Cu3ZnInSnO6 (C2) / HSEsol / enthalpy of formation: -1.25 eV/atom
Al1 As4 Ga1 In2 (Pc, no. 7) / r²SCAN / enthalpy of formation: -0.45 eV/atom
Cd1 In4 P4 S1 (R3m, no. 160) / r2SCAN+rVV10 / enthalpy of formation: -0.43 eV/atom
Bi4 Cl2 Nb4 O15 (P-1, no. 2) / r2SCAN+D4 / enthalpy of formation: -2.29 eV/atom
orthorhombic TiNiSi / r²SCAN / enthalpy of formation: -0.87 eV/atom
O10 Te8 Th9 (I4/mmm, no. 139) / r2SCAN+rVV10 / enthalpy of formation: -3.07 eV/atom
C2 Sc3 (C2/m, no. 12) / r²SCAN / enthalpy of formation: -0.58 eV/atom
In1 Mg1 O2 (R-3m, no. 166) / r2SCAN+U / enthalpy of formation: -1.85 eV/atom
Al2 Mo1 O6 (P42/mnm, no. 136) / r²SCAN / enthalpy of formation: -2.71 eV/atom
Sn3 Te1 (P4/mmm, no. 123) / r2SCAN+rVV10 / enthalpy of formation: -0.07 eV/atom
cubic barium chloride (Fm-3m, no. 225) / r2SCAN+rVV10 / enthalpy of formation: -3.01 eV/atom; vs measured: BaCl2 (Pnma): formation enthalpy = -855 kJ/mol, or -2.95 eV/atom (298 K)
Li2Hf3N4 (R-3m) / r²SCAN / enthalpy of formation: -1.58 eV/atom
Ge2 S8 Sc8 Th1 (Cmcm, no. 63) / r²SCAN / enthalpy of formation: -1.90 eV/atom
Mo1 N3 Ti1 V1 (P-62c, no. 190) / r²SCAN / enthalpy of formation: -1.27 eV/atom
Ga9 Sb7 Se9 (P3m1, no. 156) / r2SCAN+D4 / enthalpy of formation: -0.44 eV/atom
BaSrBiInO6 (Pc) / r²SCAN / enthalpy of formation: -2.14 eV/atom